LDA on r2SCAN+rVV10 geometries run on isolated HfO2(111) slab of 5 cation planes built from the cubic P-43m phase, at -4.5% biaxial strain, bare, held to its symmetry (remark: not checked against measurements) finished: total energy of the uncleaved crystal at matching strain relative to that of undeformed monoclinic bulk (space group P21/c) = 207.1 meV per cation
r2SCAN+rVV10 run on Si-substituted Pbca Hf0.5Zr0.5O2 (antipolar orthorhombic), Si/(all cations) = 6.25%, coherent with the (001) plane of the polar phase at -1% biaxial strain, in its own most stable orientation, one SQS supercell (Hf15Zr15Si2O64) (remark: not checked against measurements) finished: shortest lattice parameter of the pseudocubic cell = 4.973 Å, length of the middle pseudocubic axis = 5.056 Å, longest pseudocubic lattice constant = 5.241 Å
RPBE on rescaled rev-vdW-DF2 geometries run on As_Si defect in the topmost plane of the Si-terminated (011) surface of PtSi, indices refer to a cell with b < a < c (remark: the same calculation in rev-vdW-DF2 missed its lab check on pure metals) finished: substitution energy of As for Si (As referenced to gas-phase AsH3 minus 3/2 H2, Si to solid Si) = -0.65 eV, seg. energy (ref. like site at depth 5.1 Å, negative favors this site) = -1.44 eV
rev-vdW-DF2 on r2SCAN+rVV10 geometries run on W on free-standing 1L h-BN with a V_B under +6% biaxial strain (tensile) (remark: the same calculation in r2SCAN+rVV10 missed its lab check) finished: E_sheet + E_free atom − E_sheet+atom at the most stable site = 11.28 eV, transition-state energy relative to the isolated atom, for passage through the sheet = -11.13 eV, energy relative to an adatom on the pristine sheet at its deepest site = -10.78 eV, energy difference between the penetration transition state and an adatom on the pristine sheet, positive if the transition state is higher = -10.63 eV
r2SCAN+rVV10 run on oxygen-deficient Ga-doped rutile TiO2 (2 Ti-site Ga and 1 O vacancy in 8 f.u.), lowest-energy arrangement considered, 0% biaxial epitaxial strain, (001) film, space group Cm, No. 8 (remark: not checked against measurements) finished: proportion of the valence band edge derived from oxygen states = 0.98, normalized projection of the CBM onto Ti atoms = 0.88, normalized projection of the CBM onto Ga atoms = 0.06, normalized projection of the CBM onto O atoms = 0.06
LDA on r2SCAN+rVV10 geometries run on polar o-phase (Pca21) ZrO2 (101) film with 8 layers of metal ions and vacuum on both sides, bulk P along [001], NH3 surface density of 3 per 37 Å² on each of the two faces (remark: not checked against measurements; includes the effect of the field from its faces' net charge; it may have no barrier to the lower form; only metastable) finished: surface excess energy per unit area relative to the parent crystal and gaseous NH3 at 0 K, averaged over both sides = 0.287 J m-2, total energy referenced to the bulk monoclinic (P21/c) crystal and isolated NH3 molecules at T = 0 K = 123.1 meV per cation, E_ads per NH3 on the clean slab (negative if exothermic) = -1.339 eV
r2SCAN+rVV10//rev-vdW-DF2 run on CH3CH2CH_ad → CH3CH2C_ad + H_ad on Al-terminated γ-TiAl (110) (remark: the same calculation in rev-vdW-DF2 missed its lab check; the slab's lower magnetic state isn't used) finished: ETS − EIS, with the adsorbed reactant as initial state = 0.45 eV
r2SCAN+rVV10 run on free-standing graphene with a six-atom hole (one ring) whose 6 rim atoms are replaced by N, in a periodic sheet of 66 atoms finished: total magnetic moment = 0.00 μB, radius of the widest straight channel through the sheet (to the nuclei) = 2.84 Å, out-of-plane buckling = 0.00 Å, largest displacement of an atom as the defect relaxes = 0.07 Å
r2SCAN+rVV10 run on organosilicate glass (SiCOH) with 25% of the bridging O atoms replaced by CH2 (Si32C16O48H32 supercell), reaction Si-O + HBr → Si-Br + H-O of one molecule with one Si-O bond, single typical site, bond length 1.6 Å, target Si coordination: 4 O, leaving O coordination: 2 Si, bond angle at O: 158°, molecule alongside but not yet reacted (remark: the glass is a bond-switching model) finished: distance of the departing oxygen atom from the attacked silicon atom = 1.60 Å, Si–Br distance (attacked atom to the molecule's Br) = 4.47 Å, Br–H distance (Br from the molecule, H the transferred atom) = 1.43 Å, distance between the leaving-group oxygen and the transferring hydrogen = 3.88 Å
rev-vdW-DF2 run on CH3I adsorbed on the Si-terminated NbSi2(10-12) surface (remark: this method missed its lab check) finished: adsorption energy (negative values indicate binding) = -0.69 eV, ΔE_form with CH4, HI and H2 gases as the energy reference = -0.03 eV
r2SCAN with semicore states run on low-density non-crystalline InGaZnO4 (mass density 4.75 g/cm³), O atom (bonded to 2 Ga and 1 Zn at 1.80 to 2.12 Å), quenched structure 6, no defects (remark: such values missed their lab check; a learned potential made the glass; the sign means little, as η is near 1) finished: C_Q(¹⁷O) = 5.35 MHz
ωB97M-V/SMD//B3LYP-D4 with no outer waters and a literature proton hydration energy run on dissociation of [Cu(H2O)6]³⁺ into [Cu(OH)(H2O)5]²⁺ and H⁺ in water (remark: this method missed its lab check; the method's mean absolute error on like measurements is 4.1 log units; a ligand is largely a radical, so the oxidation state is only formal) finished: acid dissociation exponent at 25 °C = -16.6, standard free energy of reaction (ΔG°_r, 25 °C) = -95.0 kJ mol⁻¹